crystal & symmetry & method & result \\
\hline
BaGaSi & P-6m2 & r²SCAN & electrons per atom (filled shells, Ba 5p) 6.0; band centre from the Fermi level (filled shells, Ba 5p) -13.77 eV; electrons per atom (filled shells, Ga 4s) 1.1; band centre from the Fermi level (filled shells, Ga 4s) -7.29 eV; electrons per atom (filled shells, Ga 4p) 2.7; band centre from the Fermi level (filled shells, Ga 4p) -3.10 eV \\
TlLaTeS & R-3m & r²SCAN+rVV10 & electrons per atom (filled shells, Tl 6s) 1.8; band centre from the valence band top (filled shells, Tl 6s) -5.00 eV; electrons per atom (filled shells, Tl 6p) 1.2; electrons per atom (filled shells, La 5d) 1.8; electrons per atom (filled shells, La 4f) 0.2; band centre from the valence band top (filled shells, La 4f) -1.66 eV \\
CaY3Mg4 & P4/mmm & r²SCAN & electrons per atom (filled shells, Y 4d) 2.5; band centre from the Fermi level (filled shells, Y 4d) -1.04 eV \\
Cu6GaO8 & Fm-3m & r²SCAN & electrons per atom (filled shells, Cu 3d) 9.2; band centre from the Fermi level (filled shells, Cu 3d) -3.30 eV; electrons per atom (filled shells, Ga 4s) 0.6; band centre from the Fermi level (filled shells, Ga 4s) -6.54 eV; electrons per atom (filled shells, Ga 4p) 0.7; band centre from the Fermi level (filled shells, Ga 4p) -4.98 eV \\
Li3AlGeO5 & Pna21 & r²SCAN & electrons per atom (filled shells, Al 3p) 0.7; band centre from the valence band top (filled shells, Al 3p) -3.41 eV; electrons per atom (filled shells, Ge 4s) 0.6; band centre from the valence band top (filled shells, Ge 4s) -6.57 eV; electrons per atom (filled shells, Ge 4p) 1.0; band centre from the valence band top (filled shells, Ge 4p) -3.42 eV \\
NaAs4O6Br & Pnma & r²SCAN+rVV10 & electrons per atom (filled shells, Br 4p) 5.6; band centre from the valence band top (filled shells, Br 4p) -1.30 eV \\
Zr4Co4Ge7 & I4/mmm & r²SCAN & electrons per atom (filled shells, Ge 4p) 2.9; band centre from the Fermi level (filled shells, Ge 4p) -3.78 eV \\
Li4Yb(BO3)2 & Pnnm & r²SCAN & electrons per atom (filled shells, O 2p) 5.1; band centre from the Fermi level (filled shells, O 2p) -7.63 eV \\